* NaNbO2 (P-6m2): r2SCAN meta-GGA mean electron mass 0.99 electron masses
* In2Al2BaO7 (P6_3/m), 4.5 GPa: DFT (PBEsol) mean electron mass 0.36 electron masses
* S (P3221), +3% biaxial strain in the (11-20) plane: TASK (remark: doubtful) mean electron mass 0.79 electron masses
* cubic CaSiO3 perovskite (Pm-3m), -1.5% uniaxial strain along [001]: r2SCAN meta-GGA mean electron mass 0.39 electron masses
* Na2CdGeS4 (I-42m): HSE06 hybrid DFT mean electron mass 0.27 electron masses
* Sc2LiNaS4 (P3m1), (0001)-plane biaxial strain: -4.5%: r2SCAN meta-GGA mean electron mass 0.70 electron masses
* HfPbSiO5 (C2/c): DFT (PBEsol) (remark: doubtful) mean electron mass 1.38 electron masses
* Cd3Pb3SSe5 (P3m1): DFT (PBEsol) mean electron mass 0.21 electron masses
* alpha-PbO2-type stannic oxide (Pbcn): SOGGA mean electron mass 0.17 electron masses [measured: SnO2 (P42/mnm): electron mass 0.3 m_e (density-of-states)]
* HfBaSb2O8 (P-3m1): r2SCAN meta-GGA mean electron mass 0.44 electron masses
* TiZnBr6 (R-3): DFT (PBEsol) (remark: doubtful) mean electron mass 1.35 electron masses
* Ca2TiSe4 (Cmmm): r2SCAN meta-GGA mean electron mass 0.58 electron masses
* C5H12O4 (I-4), at 2 GPa: r2SCAN+D3(BJ) mean electron mass 0.80 electron masses
* PdK2H3Cl (Amm2): LMBJ mean electron mass 1.85 electron masses
* HfLi2K2S4 (C2/m), shear strain of +2.25% between the [010] and [001] directions: r2SCAN+rVV10+SOC (remark: doubtful) mean electron mass 0.55 electron masses
* Ta2SrAs2O11 (Cm): DFT (PBEsol) mean electron mass 0.76 electron masses